Calculated properties

| formula | symmetry | case | method | remark | result |
|---|---|---|---|---|---|
| Co1 Si1 Ta4 (100) surface | I422 | 6.1 Å thick film | HISS+SOC | - | density of states within about 0.2 eV of the Fermi level 0.672 states/eV per atom |
| Ba3 Cu1 Pd3 | - | (001) thin film, thickness: approx. 15 Å, indexing: ordered cell, substitution: Au for outermost Pd | r2SCAN meta-GGA | - | density of states within about 0.2 eV of the Fermi level 0.659 states/eV per atom |
| La3 P1 Se2 (010) surface | C2/m | 12.7 Å thick film | DFT (PBEsol) | - | density of states within about 0.2 eV of the Fermi level 0.545 states/eV per atom |
| Mg1 Pd2 Y1 | P4/mmm | - | HSE06 hybrid DFT | - | density of states within about 0.2 eV of the Fermi level 0.368 states/eV per atom; mean Fermi velocity 7.525 10⁵ m/s |
| Cu1 Ni1 Sc1 (110) surface | I4mm | 11.3 Å thick film | r2SCAN meta-GGA | - | density of states within about 0.2 eV of the Fermi level 0.657 states/eV per atom |
| Gd2 Mg3 Ni2 (110) surface | Cmmm | 11.4 Å thick film | DFT (PBEsol) | - | density of states within about 0.2 eV of the Fermi level 0.753 states/eV per atom; spin polarisation near the Fermi level -2.38 %; largest spin moment on one atom 7.013 μB |
| V5Ru2 | C2/m | (100) surface, 9.3 Å film | DFT (PBEsol) | - | density of states within about 0.2 eV of the Fermi level 1.075 states/eV per atom |
| Al1 Ca6 Ga1 (100) surface | I4/mmm | 7.9 Å thick film | DFT (PBEsol) | doubtful | density of states within about 0.2 eV of the Fermi level 0.975 states/eV per atom |
| Al1 La6 Sb2 (10-10) surface | P-62m | 22.0 Å thick film | r2SCAN+D3(BJ) | - | density of states within about 0.2 eV of the Fermi level 1.280 states/eV per atom |
| Al1 Ba1 Pd1 Sr1 (11-20) surface | R3m | 6.6 Å thick film | r2SCAN meta-GGA | - | density of states within about 0.2 eV of the Fermi level 0.912 states/eV per atom |
| Pd4Ag | Immm | (001) surface, 13.8 Å film | HSE06 hybrid DFT | - | density of states within about 0.2 eV of the Fermi level 0.904 states/eV per atom |
| La2 Mg5 Y1 (110) surface | I4/mmm | 12.9 Å thick film | r2SCAN+SOC | - | density of states within about 0.2 eV of the Fermi level 0.945 states/eV per atom |
| Ge2 Np1 Rh2 | I4/mmm | - | r2SCAN+SOC | - | density of states within about 0.2 eV of the Fermi level 0.665 states/eV per atom; largest spin moment on one atom 3.725 μB; largest orbital moment on one atom, in size 1.593 μB |
| Cr3Si4 | I4/mmm | (110) surface, 4.3 Å film | DFT (PBEsol) | - | density of states within about 0.2 eV of the Fermi level 0.687 states/eV per atom; spin polarisation near the Fermi level 16.48 %; largest spin moment on one atom 1.109 μB |
| Cr2 V3 (001) surface | I4/mmm | 7.3 Å thick film | BEEF-vdW | - | density of states within about 0.2 eV of the Fermi level 1.223 states/eV per atom |
| Ir4 Rh1 (10-11) surface | R-3m | 9.3 Å thick film | r2SCAN+SOC | - | density of states within about 0.2 eV of the Fermi level 1.175 states/eV per atom |
| Au1 Mo1 V2 (110) surface | P4/mmm | 8.8 Å thick film | DFT (PBEsol) | - | density of states within about 0.2 eV of the Fermi level 1.104 states/eV per atom |
| Cu1 Pt3 (11-20) surface | R-3m | 5.4 Å thick film | HSE06 hybrid DFT | - | density of states within about 0.2 eV of the Fermi level 0.822 states/eV per atom |
| C1 Nb1 V1 (010) surface | C2/m | 9.0 Å thick film | r2SCAN meta-GGA | - | density of states within about 0.2 eV of the Fermi level 0.590 states/eV per atom |
| Ru2Co3 | Immm | (110) surface, 8.4 Å film | DFT (PBEsol) | - | density of states within about 0.2 eV of the Fermi level 1.371 states/eV per atom; spin polarisation near the Fermi level -28.93 %; largest spin moment on one atom 1.662 μB |
| Al2 Sc1 Si2 | P-3m1 | - | rev-vdW-DF2 | - | density of states within about 0.2 eV of the Fermi level 0.372 states/eV per atom |
| Fe3 Mn2 Ni2 Pd3 (110) surface | P4mm | 7.6 Å thick film | HSEsol | not the ground state | density of states within about 0.2 eV of the Fermi level 0.331 states/eV per atom; spin polarisation near the Fermi level -22.30 %; largest spin moment on one atom 4.542 μB |
| Mn1 V10 (001) surface | C2/m | 14.6 Å thick film | r2SCAN+rVV10 | - | density of states within about 0.2 eV of the Fermi level 1.404 states/eV per atom |
| ZrNbSn | I4/mmm | (001) surface, 15.4 Å film | r2SCAN+D3(BJ)-ATM | - | density of states within about 0.2 eV of the Fermi level 0.614 states/eV per atom |
| Ni1 Pt1 Ta4 | - | (101) thin film, ≈8 Å thick, Ni → Cu substitution at the outermost Ni sites | HSE06 hybrid DFT | - | density of states within about 0.2 eV of the Fermi level 0.687 states/eV per atom |
| Ca3 Y1 (110) surface | P4/nmm | 8.0 Å thick film | HSE06 hybrid DFT | - | density of states within about 0.2 eV of the Fermi level 0.883 states/eV per atom |
| 1T-CrTe2 | P-3m1 | sheet, 1 layer | DFT (PBEsol) | - | density of states within about 0.2 eV of the Fermi level 0.670 states/eV per atom; spin polarisation near the Fermi level 70.56 %; largest spin moment on one atom 2.639 μB |
| C1 Ga1 Ti3 (100) surface | P4/mbm | 8.7 Å thick film | DFT (PBEsol) | - | density of states within about 0.2 eV of the Fermi level 0.932 states/eV per atom |
| Al1 Ta2 (001) surface | I4_1/amd | 6.5 Å thick film | rev-vdW-DF2 | - | density of states within about 0.2 eV of the Fermi level 0.780 states/eV per atom |
| Al3 Rh1 (11-20) surface | P6_3/mmc | 8.5 Å thick film | HSE06 hybrid DFT | - | density of states within about 0.2 eV of the Fermi level 0.227 states/eV per atom |
| Co1 La2 Ni1 O6 (11-20) surface | R-3 | 5.4 Å thick film | r2SCAN meta-GGA | - | density of states within about 0.2 eV of the Fermi level 0.320 states/eV per atom; spin polarisation near the Fermi level -55.12 %; largest spin moment on one atom 2.198 μB |
| Al3 Fe2 Ru1 | P4/mmm | - | DFT (PBEsol) | - | density of states within about 0.2 eV of the Fermi level 0.956 states/eV per atom; spin polarisation near the Fermi level -54.11 %; shear modulus (Hill average) 108.6 GPa; Young's modulus (Hill average) 273.9 GPa; elastic constant C11 285.0 GPa; elastic constant C12 119.8 GPa |